Calculated properties

Q: What does r2SCAN+rVV10 shifted to the HSE06 gap give for Bi2RaO4 (No. 12)?
A: The principal refractive index at 589 nm (28° from a) is 2.19, the refractive index at 29° from [001] at a wavelength of 589 nm is 2.21 and the index of refraction along b at a wavelength of 589 nm is 2.31.

Task: estimate the r2SCAN+rVV10 shifted to the HSE06 gap result for C9H14ClNO4 (P-1).
Answer: principal refractive index at 589 nm (26° from a) 1.57, index of refraction at 589 nm along a principal axis tilted 22° from b 1.78 and refractive index at 24° from [001] at a wavelength of 589 nm 1.79

Q: What does r2SCAN shifted to the HSE06 gap with spin–orbit coupling give for Tl3Bi(AsO4)2 (P-3m1)?
A: The RI at 589 nm (polarization ⊥ c) is 2.22 and the n (E ∥ c, λ = 589 nm) is 2.29.

Task: estimate the r2SCAN+rVV10 shifted to the HSE06 gap result for C10H9N3O2S (No. 2).
Answer: index of refraction at 589 nm along a principal axis tilted 32° from b 1.77, refractive index at 29° from [001] at a wavelength of 589 nm 1.83 and principal refractive index at 589 nm (9° from a) 1.92

Task: estimate the r2SCAN+U shifted to the HSE06 gap result for UGa2PbBr8 (No. 10).
Answer: principal refractive index at 589 nm (42° from a) 2.07, index of refraction at 589 nm along a principal axis tilted 8° from b 2.17 and refractive index at 44° from [001] at a wavelength of 589 nm 2.39

Task: estimate the r2SCAN shifted to the HSE06 gap result for CaSr4O5 (No. 87).
Answer: RI at 589 nm (polarization ⊥ c) 1.86 and n (E ∥ c, λ = 589 nm) 1.85

Task: estimate the r2SCAN+rVV10 shifted to the HSE06 gap result for Sr8Sb5I (No. 82).
Answer: RI at 589 nm (polarization ⊥ c) 3.92 and n (E ∥ c, λ = 589 nm) 4.01

Task: estimate the r2SCAN+rVV10 shifted to the HSE06 gap result for LiRaAs (P63/mmc).
Answer: RI at 589 nm (polarization ⊥ c) 3.65 and n (E ∥ c, λ = 589 nm) 3.53

Q: What does r2SCAN+U shifted to the HSE06 gap give for KCuFeP2O8 (No. 14)?
A: The principal refractive index at 589 nm (7° from a) is 1.70, the index of refraction along b at a wavelength of 589 nm is 1.77 and the refractive index (589 nm, nearly ⊥ ab plane) is 1.81.

Task: estimate the r2SCAN+rVV10 shifted to the HSE06 gap result for C9H14BrNO (Cc).
Answer: refractive index at 17° from [001] at a wavelength of 589 nm 1.68, principal refractive index at 589 nm (23° from a) 1.74 and index of refraction along b at a wavelength of 589 nm 1.84

Task: estimate the r2SCAN shifted to the HSE06 gap result for AgKS2O7 (No. 2).
Answer: refractive index (589 nm, nearly ⊥ ab plane) 1.62, index of refraction at 589 nm along a principal axis tilted 12° from b 1.63 and principal refractive index at 589 nm (19° from a) 1.64

Q: What does r2SCAN+U shifted to the HSE06 gap give for ZnV2O9P2 (No. 62)?
A: The RI at 589 nm (along a) is 1.90, the index of refraction along b at a wavelength of 589 nm is 2.00 and the n (E ∥ c, λ = 589 nm) is 1.87.

Q: What does r2SCAN+rVV10 shifted to the HSE06 gap give for RbAgS (P63/mmc)?
A: The RI at 589 nm (polarization ⊥ c) is 2.53 and the n (E ∥ c, λ = 589 nm) is 2.07.

Task: estimate the r2SCAN+rVV10 shifted to the HSE06 gap result for Y2LaK3Te6 (No. 12).
Answer: refractive index at 589 nm normal to the ab plane 2.55, index of refraction along b at a wavelength of 589 nm 2.82 and RI at 589 nm (along a) 2.82

Task: estimate the r2SCAN shifted to the HSE06 gap with spin–orbit coupling result for Cs4Rb2BiAs (P-6m2).
Answer: RI at 589 nm (polarization ⊥ c) 1.96 and n (E ∥ c, λ = 589 nm) 2.29

Task: estimate the r2SCAN+rVV10 shifted to the HSE06 gap result for CsN3H8 (No. 20).
Answer: RI at 589 nm (along a) 1.59, index of refraction along b at a wavelength of 589 nm 1.66 and n (E ∥ c, λ = 589 nm) 1.58